Crystal  Symmetry  Case  Method  Calculated minimum direct band gap [eV]
AsGaSe2Te  R3m  on the lattice of SbGaSe2Te  DFT-PBEsol  0.411